DFT results

Nd2ZrC2Se [P6_3/mmc]; r²SCAN (remark: 4f moments left out); magnetization M: 0.00 μB/atom
CsHf3Bi2Sb3 [P63/mmc]; r²SCAN+rVV10; formation enthalpy: -0.42 eV atom⁻¹
Li2Ca2O3 [R-3m]; r²SCAN; mass per unit volume: 2.96 g/cm³; decomposition energy ΔE_d (compound minus competing phases): 13 meV atom⁻¹; E_coh per atom: 4.94 eV atom⁻¹
CaBe3O4 [Ama2]; r²SCAN; average volume per atom: 9.6 A^3/atom
SrS3 [P-42_1m]; HSE; calculated energy gap: 2.57 eV
Na3ErF6 [R3]; r²SCAN; mass per unit volume: 4.12 g/cm³; decomposition energy ΔE_d (compound minus competing phases): 48 meV atom⁻¹
PtCu [Pm-3m]; r²SCAN; average volume per atom: 13.4 A^3/atom
Na3BaLaO4 [Cm]; r²SCAN; mass per unit volume: 4.33 g/cm³; decomposition energy ΔE_d (compound minus competing phases): 33 meV atom⁻¹; E_coh per atom: 4.61 eV atom⁻¹